Relaxed structures from a DFT study of a free-standing (001) film of 4 cation layers cut from θ (C2/m) Al2O3; indexed on a 11.8 × 2.9 × 5.6 Å cell, bare

They can include metastable forms, forms that only their symmetry keeps from distorting, and reference structures, such as a clean host or a free molecule. Many lattices were held, and may come from another functional. Learned potentials proposed many of the starting structures, and made any amorphous part.

A film (8 Al and 12 O atoms), relaxed in r2SCAN+rVV10:
20
Lattice="2.9037 0 0 1.4518 5.8857 0 0 0 24.2" pbc="T T F"
O 2.63 3.174 6.994
O 0.467 0.389 7.117
Al 1.948 1.362 7.312
Al 1.24 3.831 7.977
O 1.41 2.17 8.856
O 2.866 4.252 9.321
Al 2.857 2.353 10.082
O 2.849 0.524 10.312
Al 2.849 5.503 10.633
O 1.404 2.677 11.229
O 2.85 5.307 12.374
Al 1.4 2.211 12.901
O 2.852 1.403 13.446
Al 1.399 5.43 13.592
O 1.399 3.63 13.913
O 2.851 5.413 14.971
Al 2.851 3.503 15.273
O 1.4 2.629 16.037
Al 1.4 0.815 16.501
O 2.851 0.405 17.206
